Task: estimate the r2SCAN with half a core hole result for an O atom (neighbours Ga at 1.84 Å (which has 4 O), In at 2.16 Å (4 O), In at 2.19 Å (6 O), In at 2.44 Å (6 O); 2.66 Å from the defect) at an O vacancy (charge +2; the missing O was bonded to 2 In, 1 Ga and 1 Zn; nearest metals Zn at 2.3 Å, Ga at 2.3 Å, In at 2.4 Å, In at 2.4 Å and Zn at 3.7 Å) in a-InGaZnO<sub>4</sub> cooled at a rate of 3 × 10¹² K/s (remark: such values missed their lab check; a learned potential made the glass).
Answer: O K-edge XANES onset shift (same atom, with defect minus without) 0.05 eV and O K-edge XAS centroid shift vs. the same atom in the defect-free structure 0.16 eV